Computed values

r2SCAN predicts that ZnCd2S3 in Cmc21 has a mean clamped-ion dielectric constant of 5.423 and a static refractive index n(0) averaged over directions of 2.329.
LDA gives ScGaAl2N4 in Pmm2 a mean clamped-ion dielectric constant of 5.635 and a static refractive index n(0) averaged over directions of 2.374.
PBEsol predicts that Br2 Cl1 F4 I1 Li4 in #38 (remark: doubtful) has a mean clamped-ion dielectric constant of 3.096 and a static refractive index n(0) averaged over directions of 1.760.
r2SCAN gives CsYZnSe3 in Cmcm a mean clamped-ion dielectric constant of 4.916 and a static refractive index n(0) averaged over directions of 2.217.
PBEsol predicts that SnZrI4Cl2 in P-1 has a mean clamped-ion dielectric constant of 7.645 and a static refractive index n(0) averaged over directions of 2.765.
PBEsol gives Bi1 K1 La1 Rb1 Se4 in #10 a mean clamped-ion dielectric constant of 6.856 and a static refractive index n(0) averaged over directions of 2.619.
SG4 predicts that As1 Ba3 H3 P2 Zn3 in #146 has a mean clamped-ion dielectric constant of 10.68 and a static refractive index n(0) averaged over directions of 3.268.
PBEsol predicts that Rb2Zn2OSe2 in C2/m has a mean clamped-ion dielectric constant of 4.916 and a static refractive index n(0) averaged over directions of 2.217.